Calculated properties

MoWSSe₃ in Pmm2, substitutional chlorine on the sulfur site (Cl_S), 1/8 substitution | rVV10 | substitution energy 1.13 eV
Ti₈CN₄ in P4̄m2, substitutional manganese on the titanium site (Mn_Ti) (site 1 of 4), 1/16 substitution | HSE06 (remark: doubtful: the cell isn't fully relaxed) | substitution energy 2.33 eV
tetragonal YSi₂, substitutional germanium on the silicon site (Ge_Si), 1/20 substitution | HSE06 | substitution energy 0.09 eV
Hf₃Si₂ in P4/mbm, substitutional lead on the hafnium site (Pb_Hf) (6-fold site), 1/18 substitution | optB88-vdW (remark: doubtful: it includes the strain energy of another functional's geometry) | substitution energy 3.64 eV
L12 PdCu3 in Pm-3m, Bi substituting for Pd, 1 in 8 | HSE06 | substitution energy 1.14 eV
Ga₈P₅As₃ in P1, substitutional sulfur on the arsenic site (S_As) (site 3 of 3), 1/6 substitution | r²SCAN (remark: doubtful) | substitution energy 0.60 eV
BiNbO4 in C2/c, W substituting for Nb, 1 in 4 | r²SCAN (remark: doubtful) | substitution energy 2.92 eV
MgMn2Rh3 in P4/mmm, Sn substituting for Mg, 1 in 4 | r²SCAN | substitution energy -0.94 eV
In₂Si₂O₇ in Fd3̄m, substitutional iridium on the indium site (Ir_In), 1/8 substitution | SevenNet-0 (machine-learned potential) | substitution energy 3.63 eV
Pd₉Hf₂La in P4/mmm, substitutional titanium on the hafnium site (Ti_Hf), 1/4 substitution | PBEsol | substitution energy 1.01 eV
Al₂Ag₃Au₈ in Cmmm, substitutional germanium on the aluminum site (Ge_Al), 1/4 substitution | HSE06 (remark: doubtful: it relaxed to a cell whose proportions differ from the given one's by over 8%) | substitution energy 1.33 eV
Al₂AsSb in I4̄2d, substitutional lead on the aluminum site (Pb_Al), 1/20 substitution | PBEsol | substitution energy 1.54 eV
In₄IrSr in Pmma, substitutional lead on the indium site (Pb_In) (next to 2 Ir), 1/16 substitution | PET-OMat-S (machine-learned potential) | substitution energy 0.88 eV
AuMg₃ in P31m, substitutional nickel on the gold site (Ni_Au), 1/18 substitution | optB88-vdW (remark: doubtful: it includes the strain energy of another functional's geometry) | substitution energy 1.25 eV
Zn₂Cu₇Y₃ in C2/m, substitutional scandium on the yttrium site (Sc_Y) (16-fold site), 1/9 substitution | r2SCAN+SOC (remark: doubtful: it includes the strain energy of another functional's geometry) | substitution energy -0.12 eV
BaP₃ in C2/m, substitutional antimony on the phosphorus site (Sb_P) (3-fold site), 1/24 substitution | AM05 (remark: doubtful: it includes the strain energy of another functional's geometry) | substitution energy 0.80 eV
Mo₄As₃P in Pm, substitutional silicon on the arsenic site (Si_As) (site 1 of 3), 1/12 substitution | PBEsol | substitution energy -0.17 eV
Sn₃Zr₅Si in P6₃/mcm, substitutional gallium on the silicon site (Ga_Si), 1/4 substitution | r2SCAN+D3(BJ) | substitution energy 0.42 eV
Cu3Au-type Ir₃V, substitutional cadmium on the vanadium site (Cd_V), 1/8 substitution | HSE06 | substitution energy 2.89 eV
CrCuO₂ in Cmcm, substitutional cadmium on the copper site (Cd_Cu), 1/8 substitution | MS1 (remark: doubtful: it includes the strain energy of another functional's geometry) | substitution energy 1.30 eV
Mg2Pb3S5 in C2/m, Na substituting for Mg, 1 in 6 | PET-OMat-S (machine-learned potential) | substitution energy 0.69 eV
Sc₅As₂Se₂ in Cmce, substitutional vanadium on the scandium site (next to 4 As and 2 Se), 1/20 substitution | HSE06 | substitution energy 1.00 eV
Rh₃La in C2/m, substitutional iridium on the rhodium site (Ir_Rh) (site 3 of 3), 1/27 substitution | r2SCAN+D3(BJ)-ATM | substitution energy -0.14 eV
Sn₂CaSrTe₄ in P2/m, substitutional germanium on the tin site (Ge_Sn) (site 1 of 2), 1/8 substitution | r²SCAN | substitution energy 0.84 eV